Calculated properties

CCSD(T) with measured sublimation enthalpies gives the reaction Ir(CH2CHCHCH2)Cp(g) + 4/3 O3(g) → Ir(s) + CpH(g) + 5/6 CH2CHCHCH2(g) + 2/3 CO2(g) + 4/3 O2(g) an enthalpy of reaction at 298 K of -5.02 eV.
ωB97M(2) with measured sublimation enthalpies predicts that the reaction Ru(PhEt)(chd)(g) + 35/4 O2(g) → Ru(s) + C6H6(g) + 8 CO2(g) + 9/2 H2(g) + 3/2 H2O(g) (PhEt: ethylbenzene, chd: 1,3-cyclohexadiene) (remark: the same calculation in ωB97M-V missed its lab check) has an enthalpy of reaction at 298 K of -36.40 eV.
CCSD(T) with measured sublimation enthalpies and rev-vdW-DF2's formation energy of the solid predicts that the reaction ScCp2Cl(g) + 4 Al(CH3)3(g) → Al3Sc(s) + AlCl(g) + 22/5 CpH(g) + 49/5 H2(g) has an enthalpy of reaction at 298 K of 8.98 eV.
ωB97M-V with measured sublimation enthalpies and rev-vdW-DF2's formation energy of the solid gives the reaction Ti(N(CH3)2)2Cl2(g) + 4 SiH3N(CH3)2(g) → TiSi2(s) + 6 CH3NCH2(g) + 2 SiH3Cl(g) + 6 H2(g) (remark: this method missed its lab check) an enthalpy of reaction at 298 K of 7.19 eV.
CCSD(T) with measured sublimation enthalpies predicts that the reaction Rh(MeCp)(chd)(g) + 15/2 H2(g) → Rh(s) + C6H6(g) + 6 CH4(g) (chd: 1,3-cyclohexadiene) has an enthalpy of reaction at 298 K of -5.91 eV.
CCSD(T) with measured sublimation enthalpies and rev-vdW-DF2's formation energy of the solid gives the deposition of MoSi2(s) from MoBr4(g) and 10/3 SiH3N(CH3)2(g) releasing 4/3 SiBr3N(CH3)2(g), 2 CH3NCH2(g) and 6 H2(g) an enthalpy of reaction at 298 K of -2.89 eV.
ωB97M-V with measured sublimation enthalpies and rev-vdW-DF2's formation energy of the solid gives the reaction Sc(acac)3(g) + 11/2 Si2Cl6(g) + 1/2 H2(g) → ScSi(s) + 10 SiCl2(g) + 9/2 C2H2(g) + 6 CO(g) + 13 HCl(g) (acac: acetylacetonate) (remark: this method missed its lab check) an enthalpy of reaction at 298 K of 45.28 eV.
CCSD(T) with measured sublimation enthalpies and rev-vdW-DF2's formation energy of the solid predicts that the gas-to-solid reaction forming one WSi2(s) from WO2Cl2(g) and 10 SiH3Cl(g), with 6 SiCl2(g), 2 SiO(g) and 15 H2(g) as by-products has an enthalpy of reaction at 298 K of 8.75 eV.
ωB97M-V with measured sublimation enthalpies predicts that the reaction Pt(CH3)2(CO)2(g) + 3/2 N2H4(g) → Pt(s) + 2 CO(g) + 2 H2(g) + 3/2 N2(g) + 2 CH4(g) (remark: this method missed its lab check) has an enthalpy of reaction at 298 K of -2.96 eV.
ωB97M(2) with measured sublimation enthalpies and rev-vdW-DF2's formation energy of the solid gives the gas–solid reaction 5 Ti(C6H6)2(g) + 3 SiCl4(g) + 6 H2(g) → Ti5Si3(s) + 10 C6H6(g) + 12 HCl(g) (remark: the same calculation in ωB97M-V missed its lab check) an enthalpy of reaction at 298 K of 2.53 eV.
ωB97M-V with measured sublimation enthalpies predicts that the reaction Cu(hfac)(cod)(g) + 1/2 HCOOH(g) → Cu(s) + Hhfac(g) + cod(g) + 1/2 CO2(g) (Hhfac: hexafluoroacetylacetone (enol), cod: 1,5-cyclooctadiene, hfac: hexafluoroacetylacetonate) (remark: this method missed its lab check) has an enthalpy of reaction at 298 K of 0.01 eV.
ωB97M(2) with measured sublimation enthalpies and rev-vdW-DF2's formation energy of the solid gives the reaction 5 MoCl5(g) + 37 SiHCl3(g) → Mo5Si3(s) + 34 SiCl4(g) + 37/2 H2(g) (remark: the same calculation in ωB97M-V missed its lab check) an enthalpy of reaction at 298 K of -25.17 eV.
ωB97M-V with measured sublimation enthalpies and rev-vdW-DF2's formation energy of the solid predicts that the gas-to-solid reaction forming one TiSi(s) from TiBr4(g) and 3 SiH3N(CH3)2(g), with 3 HN(CH3)2(g), 2 SiBr2(g) and 3 H2(g) as by-products (remark: this method missed its lab check) has an enthalpy of reaction at 298 K of 2.75 eV.
CCSD(T) with measured sublimation enthalpies and rev-vdW-DF2's formation energy of the solid gives the reaction 5 Al(CH3CH(CH2)CH3)3(g) + Ni(Me-amd)2(g) → NiAl3(s) + 2 Al(CH3CH(CH2)CH3)2(Me-amd)(g) + 11 CH3C(CH2)CH3(g) + 11/2 H2(g) (Me-amd: N,N'-dimethylacetamidinate) an enthalpy of reaction at 298 K of 1.51 eV.
ωB97M(2) with measured sublimation enthalpies and rev-vdW-DF2's formation energy of the solid predicts that the gas-to-solid reaction forming one CoSi2(s) from Co(CO)4(g) and 6 SiH2Cl2(g), with 4 SiHCl3(g), 4 CO(g) and 4 H2(g) as by-products (remark: the same calculation in ωB97M-V missed its lab check) has an enthalpy of reaction at 298 K of 1.02 eV.
ωB97M(2) with measured sublimation enthalpies predicts that the reaction W((CH3)3CN)2(N(CH3)2)2(g) + CH3CH(CH3)OH(g) → W(s) + 2 CH3C(CH3)NH(g) + CH3C(CH3)O(g) + 2 CH3NCH2(g) + 2 CH4(g) (remark: the same calculation in ωB97M-V missed its lab check) has an enthalpy of reaction at 298 K of 3.07 eV.
ωB97M(2) with measured sublimation enthalpies predicts that the reaction Mo(CH2CHCH2)Cp(CO)2(g) + 23/3 O3(g) → Mo(s) + 10 CO2(g) + 5 H2O(g) (remark: the same calculation in ωB97M-V missed its lab check) has an enthalpy of reaction at 298 K of -64.88 eV.
CCSD(T) with measured sublimation enthalpies predicts that the reaction Ni(Me-amd)2(g) + 4 O2(g) → Ni(s) + 4 CO2(g) + 4 HCN(g) + 7 H2(g) (Me-amd: N,N'-dimethylacetamidinate) has an enthalpy of reaction at 298 K of -11.97 eV.
CCSD(T) with measured sublimation enthalpies and rev-vdW-DF2's formation energy of the solid predicts that the reaction 9/2 [Cu(Me-amd)]2(g) + 13 Al(CH3)3(g) → Cu9Al4(s) + 9 Al(Me-amd)(CH3)2(g) + 21 CH3(g) (Me-amd: N,N'-dimethylacetamidinate) has an enthalpy of reaction at 298 K of 18.16 eV.
ωB97M(2) with measured sublimation enthalpies and rev-vdW-DF2's formation energy of the solid gives the reaction Co(CO)4(g) + SiHCl3(g) + H2(g) → CoSi(s) + 4 CO(g) + 3 HCl(g) (remark: the same calculation in ωB97M-V missed its lab check) an enthalpy of reaction at 298 K of 3.96 eV.
ωB97M-V with measured sublimation enthalpies and rev-vdW-DF2's formation energy of the solid predicts that the reaction Cu(hfac)(vtms)(g) + [AlCl3]2(g) + 2 H2(g) → CuAl(s) + Al(hfac)Cl2(g) + vtms(g) + 4 HCl(g) (hfac: hexafluoroacetylacetonate, vtms: vinyltrimethylsilane, SiC5H12) (remark: this method missed its lab check) has an enthalpy of reaction at 298 K of 2.95 eV.
ωB97M(2) with measured sublimation enthalpies and rev-vdW-DF2's formation energy of the solid predicts that the reaction RuCp2(g) + 15/4 Al(CH3)3(g) → RuAl(s) + 11/4 AlCp(g) + 15/2 CH4(g) (remark: the same calculation in ωB97M-V missed its lab check) has an enthalpy of reaction at 298 K of -1.16 eV.
ωB97M(2) with measured sublimation enthalpies and rev-vdW-DF2's formation energy of the solid gives the reaction 2 RuCl4(g) + 11 AlH(CH3)2(g) → Ru2Al3(s) + 8 AlH(CH3)Cl(g) + 3/2 H2(g) + 14 CH3(g) (remark: the same calculation in ωB97M-V missed its lab check) an enthalpy of reaction at 298 K of 5.45 eV.
ωB97M(2) with measured sublimation enthalpies gives the reaction Co(EtCp)2(g) + 14 NH3(g) → Co(s) + 14 HCN(g) + 23 H2(g) (remark: the same calculation in ωB97M-V missed its lab check) an enthalpy of reaction at 298 K of 25.95 eV.